Computed values

[r2SCAN+U] MgMnV2O6 [#15]: energy above the ground-state hull = 67 meV atom⁻¹, volumetric mass density = 3.99 g/cm3